First-principles data

C24H28LiN8S4Sm (I-4) was studied in r2SCAN+rVV10, where its electron effective mass in the ab plane equals 3.6 m_0.

FeAmTeO$_{6}$ (P$\bar{3}$1c, No. 163) was studied in r2SCAN+U, where its electron effective mass in the ab plane equals 13 m_0 and its m$_{e}$* along c equals 11 m_0.

CdAl$_{2}$SeS$_{3}$ (P1, No. 1) was studied in r2SCAN, where its electron effective mass at 4° from the normal to the ab plane equals 0.36 m_0 and its electron mass transverse to that direction equals 0.25 m_0.

ordered Rb$_{0.4}$Li$_{0.6}$Br (C2/m, No. 12) was studied in r2SCAN+rVV10, where its m$_{e}$*[100] equals 0.35 m_0, its m$_{e}$* along b equals 0.37 m_0 and its effective mass of electrons along the ab-plane normal equals 0.39 m_0.

CuPO$_{4}$ (Cc, No. 9) was studied in r2SCAN+rVV10, where its electron mass 6° off the a-axis equals 0.97 m_0, its electron effective mass at 6° from the normal to the ab plane equals 6.5 m_0 and its m$_{e}$* along b equals 32 m_0.

Li$_{2}$Be$_{2}$S$_{3}$ (C2/c, No. 15) was studied in r2SCAN, where its electron effective mass at 13° from the c axis equals 0.44 m_0, its m$_{e}$* along b equals 0.82 m_0 and its electron eff. mass (13° off the (100) normal) equals 1.3 m_0.

La$_{2}$CoO$_{5}$ (P1, No. 1) was studied in r2SCAN+U, where its electron eff. mass (9° off the (100) normal) equals 0.60 m_0, its m$_{e}$* at 9° from b equals 3.8 m_0 and its m$_{e}$* along c equals 28 m_0.

Within r2SCAN+U, SrV(AsO$_{4}$)$_{2}$ (C2/m, No. 12) is found to have an electron mass 2° off the a-axis of 5.0 m_0, a m$_{e}$* along b of 7.3 m_0 and an electron effective mass at 2° from the normal to the ab plane of 39 m_0.

Within r2SCAN, ErZn3P3 (P63/mmc) is found to have an electron effective mass in the ab plane of 0.34 m_0 and a m$_{e}$* along c of 3.8 m_0.

Within r2SCAN+rVV10, Fr2PaCl6 (P-3m1) is found to have an electron effective mass in the ab plane of 7.6 m_0.

Within r2SCAN+rVV10, Na3Mg2UTe6 (sodium magnesium uranium telluride) (C2/m) is found to have a m$_{e}$* along b of 3.5 m_0, an electron mass 6° off the a-axis of 5.0 m_0 and an electron effective mass at 6° from the normal to the ab plane of 6.8 m_0.

YBi$_{3}$O$_{6}$ (R$\bar{3}$, No. 148) was studied in r2SCAN, where its electron effective mass in the ab plane equals 0.94 m_0 and its m$_{e}$* along c equals 2.0 m_0.

Within r2SCAN+rVV10, RbAtBr$_{2}$ (R$\bar{3}$m, No. 166) is found to have an electron effective mass in the ab plane of 1.8 m_0 and a m$_{e}$* along c of 0.38 m_0.

Within r2SCAN+U, Li$_{2}$CrV(P$_{2}$O$_{7}$)$_{2}$ (P1, No. 1) is found to have an electron mass 13° off the a-axis of 22 m_0.

CsK2UF6 (R3) was studied in r2SCAN+U, where its electron effective mass in the ab plane equals 0.63 m_0 and its m$_{e}$* along c equals 0.57 m_0.

Within r2SCAN+U, BaVSi2O7 (Cmcm) is found to have a m$_{e}$* along c of 15 m_0 and a m$_{e}$*[100] of 15 m_0.

Np$_{2}$VCl$_{8}$ (C2/m, No. 12) was studied in r2SCAN+U+rVV10, where its m$_{e}$* along b equals 17 m_0.

Ca$_{10}$(AsO$_{4}$)$_{6}$Se (P$\bar{3}$, No. 147) was studied in r2SCAN, where its electron effective mass in the ab plane equals 0.46 m_0 and its m$_{e}$* along c equals 0.48 m_0.

Within r2SCAN+rVV10, C14H8Se2 (P21/c) is found to have an electron mass 2° off the a-axis of 1.2 m_0, an electron effective mass at 2° from the normal to the ab plane of 6.8 m_0 and a m$_{e}$* along b of 12 m_0.

Within r2SCAN+U, Zn$_{2}$VO(PO$_{4}$)$_{2}$ (I4cm, No. 108) is found to have an electron effective mass in the ab plane of 19 m_0 and a m$_{e}$* along c of 16 m_0.

Rb3NdAc2Te6 (C2/m) was studied in r2SCAN+rVV10, where its m$_{e}$* along b equals 0.45 m_0, its electron mass 5° off the a-axis equals 0.47 m_0 and its electron effective mass at 5° from the normal to the ab plane equals 0.68 m_0.

LaYTeO$_{6}$ (P$\bar{3}$1c, No. 163) was studied in r2SCAN, where its electron effective mass in the ab plane equals 1.8 m_0 and its m$_{e}$* along c equals 1.3 m_0.

Within r2SCAN+rVV10, Cs$_{4}$AuICl$_{2}$ (I4/mmm, No. 139) is found to have an electron effective mass in the ab plane of 0.74 m_0.

Within r2SCAN+rVV10, CaWO4·2H2O (C2/c) is found to have an electron mass 16° off the a-axis of 2.0 m_0, a m$_{e}$* along b of 3.3 m_0 and an electron effective mass at 16° from the normal to the ab plane of 4.9 m_0.